With r2SCAN+rVV10, we obtain for C14H13BrClN3O3 in P-1, triclinic an effective mass of electrons at an angle of 15° to the normal of the (100) plane of 3.0 m_e and a me* at 10° from [01−1] of 8.4 m_e. With r2SCAN+rVV10, we obtain for Li2Pd(OH)6·2H2O in P21/c, monoclinic an effective mass of electrons at an angle of 11° to the normal of the (100) plane of 2.5 m_e, an effective mass mn* for electrons 11° away from the c axis of 3.4 m_e and an electron effective mass along b of 4.2 m_e. With r2SCAN+rVV10, we obtain for SrSn2Te3 (strontium tin telluride) in Pmc21, orthorhombic a me*[001] of 0.21 m_e, an electron effective mass along the a axis of 0.26 m_e and an electron effective mass along b of 0.39 m_e. With r2SCAN, we obtain for CaGaAlS4 (calcium gallium aluminum sulfide) in Cmcm, orthorhombic an electron effective mass along the a axis of 0.49 m_e, a me*[001] of 0.49 m_e and an electron effective mass along b of 0.57 m_e. Calculations on Na4Ru(NO2)6·H2O in C2/c, monoclinic with r2SCAN yield a me* (19° from c*) of 3.0 m_e, an electron effective mass along b of 5.2 m_e and an electron effective mass along a direction 19° from [100] of 6.8 m_e. With r2SCAN+rVV10, we obtain for AgScTe2 (silver scandium telluride) in R3m, rhombohedral a me* in the ab plane of 0.53 m_e and a me*[001] of 0.81 m_e. Calculations on orthorhombic perovskite NbRbO3 with r2SCAN yield an electron effective mass along the a axis of 0.43 m_e, a me*[001] of 0.89 m_e and an electron effective mass along b of 1.2 m_e. Calculations on Ba2InAlO5 (barium indium aluminum oxide) in P63/mmc, hexagonal with r2SCAN yield a me* in the ab plane of 0.49 m_e and a me*[001] of 0.49 m_e. With r2SCAN+rVV10, we obtain for C16H8S4Se4 in P-1, triclinic a me* at 16° from [1−1−1] of 1.4 m_e, a me* at 19° from [111] of 2.5 m_e and a me* at 16° from [01−1] of 6.3 m_e. Calculations on LiNaCO3 in P-62m, hexagonal with r2SCAN yield a me* in the ab plane of 0.70 m_e and a me*[001] of 0.59 m_e. Calculations on Tl3TeO3F3 in R3m with r2SCAN yield a me* in the ab plane of 1.3 m_e and a me*[001] of 0.49 m_e. With r2SCAN, we obtain for Tl2BaZnF6 (thallium barium zinc fluoride) in R-3, rhombohedral a me* in the ab plane of 0.57 m_e and a me*[001] of 0.45 m_e. Calculations on C10H24CoN2O16S2 in P-1, triclinic with r2SCAN+U+rVV10 yield an electron effective mass along a direction 17° from [100] of 4.0 m_e, a me* (18° from c*) of 5.3 m_e and an effective electron mass at 16° to the b* axis of 11 m_e. Calculations on CsTlGeI4 in I4mm with r2SCAN+rVV10 yield a me* in the ab plane of 0.12 m_e and a me*[001] of 14 m_e. Calculations on CaPdF6 in P-31c with r2SCAN yield a me* in the ab plane of 12 m_e and a me*[001] of 4.1 m_e. With r2SCAN+rVV10, we obtain for CaAg2HgCl6 (calcium silver mercury chloride) in R3, rhombohedral a me* in the ab plane of 0.50 m_e and a me*[001] of 0.56 m_e.